Crystal; Space group; Case; Method; Remark; Result
Cu₂LiSbS₄; Pc, no. 7; -; PBEsol; -; V/N 20 Å³/atom
AlAu₂(100) surface; Pnma, no. 62; 10.2 Å thick layer; PBEsol; doubtful; DOS within ~0.2 eV of E_F 0.343 states/eV per atom
In₄Cu₃Ni₅; P2/m, no. 10; neutral Cu vacancy (next to 4 In and 8 Ni), vs. pure elements, 24 atoms/cell; r2SCAN; -; defect formation enthalpy ΔH_f 1.1 eV
TiTa2NbC4; P4mm; (110) surface, 6.6 Å film; HSE06; doubtful; E_vac − E_F 3.4 eV
NbTaSi; Fmmm, no. 69; -; PBEsol; -; V/N 16 Å³/atom
CoCr₄InSe₈; I4̄m2, no. 119; -; r2SCAN; -; "DOS within ~0.4 eV of E_F 0.285 states/eV per atom; spin polarization near the Fermi level 88.79 %; largest on-site spin moment 3.164 μB"
ZnTi₈Sb₂; P1̄, no. 2; neutral Zn antisite on the Ti site (site 1 of 4), vs. pure elements, 33 atoms/cell; r2SCAN+SOC; doubtful: it includes the strain energy of another functional's geometry; defect formation enthalpy ΔH_f 0.3 eV
Ga₈Pd₆Mg; -; (10-11) film, film thickness ~12 Å, plane indexed on the ordered lattice, Sn replacing the outermost Ga atoms; HSEsol; -; E_vac − E_F 4.6 eV
CoZr₄(010) surface; Ibam, no. 72; 18.9 Å thick layer; N12; doubtful: it includes the strain energy of another functional's geometry; surface energy σ 1.6 J m-2
Sn5BiSb4; I4/mmm; -; LDA; doubtful: it includes the strain energy of another functional's geometry; formation energy 0.0 eV atom⁻¹
K5AuP2; R-3m; (11-20) surface, 8.3 Å film; HSE06; -; computed band gap 0.3 eV
In4Ga3AlSb8; Pm; Si substituting for Ga (site 1 of 3), 1 in 6; HSE06; doubtful: it includes the strain energy of another functional's geometry; substitution energy 1.6 eV
GeSi11; R3; neutral H interstitial, 48-atom cell; r2SCAN; -; largest displacement of a host atom 0.444 Å
Hg₄Cd₄Se₂TeS₅; Cm, no. 8; -; SevenNet-0+D3(BJ) (machine-learned potential); -; formation energy -0.4 eV atom⁻¹
Bi6O8ICl; I4/mmm; -; DD-RSH-CAM; doubtful: the cells may differ in a second way, such as a distortion that only some of them made, so their differences needn't come from the stated change; computed band gap 2.6 eV
marcasite FeS2; Pnnm; -; HSE06; -; computed smallest direct gap 2.790 eV
GaZnPdSr; R3m, no. 160; substitutional La impurity at the Sr site, 1 in every 8 substituted; HSE06; -; substitution energy -0.4 eV
Cu₃AsS₄; P4̄3m, no. 215; substitutional W impurity at the Cu site, 1 in every 12 substituted; r2SCAN; -; DOS within ~0.4 eV of E_F 0.310 states/eV per atom
AlZr₂N; R3̄m, no. 166; -; r2SCAN+rVV10; -; "DOS within ~0.2 eV of E_F 0.358 states/eV per atom; avg. Fermi velocity v_F 4.982 10⁵ m/s"
Nb₄TaHfB₈; C2/m, no. 12; -; LDA; doubtful: it includes the strain energy of another functional's geometry; energy of mixing ΔE_mix (reference states: HfNb₂B₄ and TaNb₂B₄, both in space group Immm) -3.401 meV per atom
Ag₃BaTe₃; R3̄, no. 148; neutral Ag vacancy, calculated in a cell of 28 atoms; r2SCAN; -; DOS within ~0.4 eV of E_F 0.693 states/eV per atom
Ni₂Pd₂Ca₃SrAs₈; Cm, no. 8; -; PBEsol+DMFT; -; "max. long-lived d moment (PM state) 0.073 μB; largest instantaneous d-electron local moment 0.991 μB; effective mass enhancement 1.107"
MgCd4Te5; R3m; (11-20) surface, 9.2 Å film; HSE06; -; ionisation energy 5.9 eV
FeCr₄Nb₅(110) surface; P4/mmm, no. 123; 6.5 Å thick layer; r2SCAN+rVV10; -; E_vac − E_F 4.6 eV
BiCaBaBr(101̄1) surface; R3̄m, no. 166; 9.0 Å thick layer; r2SCAN; -; electron affinity χ 1.9 eV
Sr2NbO4; I4/mmm; Zr substituting for Nb, 1 in 5; r2SCAN; -; "cell parameter a 4.039 Å; cell parameter along the c axis 12.67 Å; mean distance between the dopant and its 6 nearest neighbours 2.074 Å; relative change in mean atomic volume 1.196 %"
Ta5Mo; P4/mmm; (110) surface, 9.2 Å film; r2SCAN; -; "nearest-neighbor distance averaged over all atoms 2.723 Å; film thickness t from the outermost nuclear positions 6.775 Å; minimum interatomic distance 2.663 Å"
Al₄PtRhCo; C2/m, no. 12; -; TM; -; computed band gap 0.0 eV
SrCF; C2/m, no. 12; -; PBEsol+D3(BJ); -; "relative permittivity ε_r (electronic contribution, averaged over directions) 2.859; static refractive index n(0) averaged over directions 1.691"
Mn3Sn; -; (10-10) film, about 9 Å thick, with Pb for the outermost Sn; BEEF-vdW; doubtful; E_vac − E_F 4.5 eV
AgCaGe₂(010) surface; Pnma, no. 62; 10.8 Å thick layer; HSE06; doubtful: it includes the strain energy of another functional's geometry; surface energy σ 0.9 J m-2
LiMnPO5; P-1; neutral Mn-on-Li antisite, 32-atom cell, from the pure elements; mBEEF; doubtful: it includes the strain energy of another functional's geometry; defect formation enthalpy ΔH_f 0.8 eV